Simulation summary

Calculations on vanadium on a lattice site in Si-I (spin state with total moment 1 μB for defect charge 0 and 2 μB for defect charge -1) with HSE06 (remark: the spin is unsure) yield a ΔQ (0/-1) of 0.66 amu^½ Å and a peak atomic displacement for the 0/-1 charge-state pair of 0.03 Å.
Calculations on a vacant O site (VO) in zincite (ZnO) (spin state with total moment 1 μB for defect charge +1 and 0 μB for defect charge 0) with r²SCAN (remark: one charge is never the lowest (negative U)) yield a ΔQ (+1/0) of 5.53 amu^½ Å and a peak atomic displacement for the +1/0 charge-state pair of 0.36 Å.
Calculations on an interstitial Ti atom (Ti_i) in beta-Si3N4 (spin state with total moment 2 μB for defect charge 0 and 1 μB for defect charge -1, metastable form of the defect at charge -1) with HSE06 (remark: one charge is never the lowest (negative U)) yield a ΔQ (0/-1) of 1.13 amu^½ Å and a peak atomic displacement for the 0/-1 charge-state pair of 0.08 Å.
With DD-r2SCAN, we obtain for In incorporated on the Hf sublattice (InHf) in m-HfO2 (spin state with total moment 2 μB for defect charge +1 and 1 μB for defect charge 0) (remark: the same atoms are lower as another defect) a ΔQ (+1/0) of 3.33 amu^½ Å and a peak atomic displacement for the +1/0 charge-state pair of 0.17 Å.
Calculations on Os incorporated on the Si sublattice (OsSi) in α-quartz SiO2 (space group P3_221) (spin state with total moment 2 μB for defect charge -2 and 3 μB for defect charge -3) with DD-r2SCAN (remark: an unsure charge correction) yield a ΔQ (-2/-3) of 4.20 amu^½ Å and a peak atomic displacement for the -2/-3 charge-state pair of 0.38 Å.
With r²SCAN, we obtain for Os incorporated on the Ga sublattice (OsGa) in hexagonal GaN (spin state with total moment 0 μB for defect charge +1 and 1 μB for defect charge 0) (remark: one charge would lose its carrier to a band) a ΔQ (+1/0) of 3.03 amu^½ Å and a peak atomic displacement for the +1/0 charge-state pair of 0.20 Å.
With HISS, we obtain for a vacancy–N defect pair (VO–NO) in InGaZnO4 (space group P2/m) (ordered-cation model, O site with local environment Ga×2, Zn×2, mean 1.99 Å, and O site with local environment Ga×2, Zn×2, mean 1.99 Å, N↑ − N↓ equivalent to 1 μB at q = +2 and 0 μB at q = +1, q = +2 not in its lowest-energy configuration but a metastable one) (remark: the pair isn't bound at some charges) a ΔQ (+2/+1) of 3.13 amu^½ Å and a peak atomic displacement for the +2/+1 charge-state pair of 0.21 Å.
With HSE06, we obtain for V_O near the orthorhombic Hf0.5Zr0.5O2(100)/amorphous SiO2 interface (depth 5.7 Å into o-Hf0.5Zr0.5O2 measured from interface 2, 2 Hf + 1 Zr coordination) (remark: one site in one model; this method missed its lab check; includes rebonding) a ΔQ (0/-2) of 7.2 amu^½ Å.
With HSE06, we obtain for a vacancy of O next to a vacancy of O in β-Ga2O3 (space group C2/m) (on the O site with 3 Ga neighbours at a mean 1.87 Å and the O site with 3 Ga neighbours at a mean 1.87 Å, net spin 1 μB at charge +1 and 0 μB at charge 0, in a metastable form at charge +1) (remark: one charge is never the lowest (negative U)) a ΔQ (+1/0) of 3.36 amu^½ Å and a peak atomic displacement for the +1/0 charge-state pair of 0.24 Å.
With r²SCAN, we obtain for B incorporated on the C sublattice (BC) in 4H-SiC (quasi-cubic C site, spin moment 2 μB in charge state +1 and 1 μB in charge state 0) (remark: one charge would lose its carrier to a band) a ΔQ (+1/0) of 0.58 amu^½ Å and a peak atomic displacement for the +1/0 charge-state pair of 0.05 Å.
Calculations on a vacant O site (VO) in alpha-Al2O3 (space group R-3c) (spin state with total moment 0 μB for defect charge +2 and 1 μB for defect charge +1) with HSE06 yield a ΔQ (+2/+1) of 1.82 amu^½ Å and a peak atomic displacement for the +2/+1 charge-state pair of 0.18 Å.
With r²SCAN, we obtain for Ge incorporated on the N sublattice (GeN) in wurtzite AlN (spin state with total moment 2 μB for defect charge +1 and 1 μB for defect charge 0) a ΔQ (+1/0) of 1.70 amu^½ Å and a peak atomic displacement for the +1/0 charge-state pair of 0.21 Å.